DFT results

mercury telluride (HgTe) (P3221) / WC / calculated Eg^dir: 0.564 eV [experiment: HgTe (zincblende, F-43m): band gap 0.0 eV (298 K, zero-gap, direct)]
bismuth bromide (BiBr3), nanosheet / HSE / calculated Eg^dir: 3.914 eV